Calculated properties

Task: estimate the PET-MAD-S 1.6 (machine-learned potential) result for tetragonal V₃Ta₂CN₄(110) surface [I4/mmm] (4.2 Å thick layer).
Answer: surface energy 1.01 J/m2